First-principles data

compound & symmetry & theory & enthalpy of formation [eV/atom] \\
\hline
ScNbN2Br2 & P2/c & r²SCAN+rVV10 & -1.61 \\